1. AlxGa1−xAs (x = 0.1875)–InxAl1−xP (x = 0.625) heterointerface grown on GaAs(001): HSE06 + spin-orbit coupling CBM of In0.625Al0.375P relative to Al0.1875Ga0.8125As 0.147 eV, VBM of Al0.1875Ga0.8125As relative to In0.625Al0.375P 0.505 eV, computed band gap of Al0.1875Ga0.8125As 1.534 eV, computed band gap of In0.625Al0.375P 2.185 eV
2. In0.5Al0.3125Ga0.1875As–InP heterointerface grown on InP(001): HSE06 + spin-orbit coupling CBM of InP relative to In0.5Al0.3125Ga0.1875As -0.007 eV, VBM of In0.5Al0.3125Ga0.1875As relative to InP 0.277 eV, computed band gap of In0.5Al0.3125Ga0.1875As 1.114 eV, computed band gap of InP 1.384 eV
3. InP–In0.6875Ga0.3125As0.1875P0.8125 heterointerface grown on InP(001): HSE06 + spin-orbit coupling CBM of In0.6875Ga0.3125As0.1875P0.8125 relative to InP -0.023 eV, VBM of InP relative to In0.6875Ga0.3125As0.1875P0.8125 -0.178 eV, computed band gap of InP 1.384 eV, computed band gap of In0.6875Ga0.3125As0.1875P0.8125 1.184 eV
4. ZnSe1−xTex (x = 0.75)–ZnxMg1−xSe (x = 0.125) heterointerface grown on InP(001): HSE06 + spin-orbit coupling CBM of Zn0.125Mg0.875Se relative to ZnSe0.25Te0.75 -0.172 eV, VBM of ZnSe0.25Te0.75 relative to Zn0.125Mg0.875Se 1.604 eV, computed band gap of ZnSe0.25Te0.75 1.864 eV, computed band gap of Zn0.125Mg0.875Se 3.296 eV
5. Ge–Si1−xGex (x = 0.65625) heterointerface grown on Si0.03125Ge0.96875(001): HSE06 + spin-orbit coupling CBM of Si0.34375Ge0.65625 relative to Ge -0.177 eV, VBM of Ge relative to Si0.34375Ge0.65625 0.216 eV, computed band gap of Ge 0.714 eV, computed band gap of Si0.34375Ge0.65625 0.753 eV
6. AlAs1−xSbx (x = 0.5)–InAs heterointerface grown on AlAs0.5Sb0.5(001): HSE06 + spin-orbit coupling CBM of InAs relative to AlAs0.5Sb0.5 -1.070 eV, VBM of AlAs0.5Sb0.5 relative to InAs -0.170 eV, computed band gap of AlAs0.5Sb0.5 1.565 eV, computed band gap of InAs 0.325 eV
7. Si1−xGex (x = 0.1875)–Si1−xSnx (x = 0.03125) heterointerface grown on Si0.5Ge0.5(001): HSE06 + spin-orbit coupling CBM of Si0.96875Sn0.03125 relative to Si0.8125Ge0.1875 -0.073 eV, VBM of Si0.8125Ge0.1875 relative to Si0.96875Sn0.03125 0.048 eV, computed band gap of Si0.8125Ge0.1875 0.849 eV, computed band gap of Si0.96875Sn0.03125 0.824 eV
8. AlxGa1−xN (x = 0.4375)–InxAl1−xN (x = 0.1875) heterointerface grown on GaN(0001): HSE06 + spin-orbit coupling CBM of In0.1875Al0.8125N relative to Al0.4375Ga0.5625N -0.211 eV, computed band gap of Al0.4375Ga0.5625N 4.003 eV
9. AlAs0.125P0.3125Sb0.5625/AlAs0.4375P0.125Sb0.4375 on InP(001): HSE06 + spin-orbit coupling CBM of AlAs0.4375P0.125Sb0.4375 relative to AlAs0.125P0.3125Sb0.5625 0.010 eV, VBM of AlAs0.125P0.3125Sb0.5625 relative to AlAs0.4375P0.125Sb0.4375 0.047 eV, computed band gap of AlAs0.125P0.3125Sb0.5625 1.425 eV, computed band gap of AlAs0.4375P0.125Sb0.4375 1.482 eV
10. Al0.0625Ga0.9375As0.1875Sb0.8125–Al0.25Ga0.75As0.625Sb0.375 heterointerface grown on GaAs0.5Sb0.5(001): HSE06 + spin-orbit coupling CBM of Al0.25Ga0.75As0.625Sb0.375 relative to Al0.0625Ga0.9375As0.1875Sb0.8125 -0.130 eV, VBM of Al0.0625Ga0.9375As0.1875Sb0.8125 relative to Al0.25Ga0.75As0.625Sb0.375 0.428 eV, computed band gap of Al0.0625Ga0.9375As0.1875Sb0.8125 0.697 eV, computed band gap of Al0.25Ga0.75As0.625Sb0.375 0.995 eV
11. InP/In0.5Al0.0625Ga0.4375As on InP(001): HSE06 + spin-orbit coupling CBM of In0.5Al0.0625Ga0.4375As relative to InP -0.235 eV, VBM of InP relative to In0.5Al0.0625Ga0.4375As -0.407 eV, computed band gap of InP 1.384 eV, computed band gap of In0.5Al0.0625Ga0.4375As 0.742 eV
12. AlAs–InxGa1−xP (x = 0.25) heterointerface grown on GaAs(001): HSE06 + spin-orbit coupling CBM of In0.25Ga0.75P relative to AlAs 0.126 eV, VBM of AlAs relative to In0.25Ga0.75P -0.178 eV, computed band gap of AlAs 1.971 eV, computed band gap of In0.25Ga0.75P 1.919 eV